First-principles data

| crystal | symmetry | system | theory | result | observed |
|---|---|---|---|---|---|
| Li<sub>5</sub>O<sub>5</sub>Ta | C2/m, monoclinic | under uniaxial strain of -1.6% in the [100] direction | rSCAN | mean electron mass 0.95 m_e | - |
| TmNiSi | P213 | - | PBE | energy of formation -0.75 eV/atom | - |
| HfGeO4 | Cmmm | - | LDA | mean electron mass 0.36 m_e | - |
| 4H-SiC | P63mc | +1.5% biaxial strain in the (0001) plane | PBE+D3 | hole mass (harmonic mean over directions) 0.532 m_e | unstrained SiC (4H, P63mc): hole mass = 1 m_e (density-of-states) |
| O<sub>6</sub>Si<sub>2</sub>Sn | C2, monoclinic | biaxial ε<sub>∥</sub> = +1.5%, (001) plane | HSE06@PBE | calculated band gap 5.22 eV | - |
| Br<sub>4</sub>CdPb | - | isolated sheet | WC | hole mass (harmonic mean over directions) 1.115 m_e | - |
| CdMgTe<sub>2</sub> | R3m, rhombohedral | - | PW91 | energy of formation -0.65 eV/atom | - |
| Na<sub>6</sub>Sb<sub>2</sub>Zn | C2/m, monoclinic | - | PBEsol | volume 27.5 Å³/atom | - |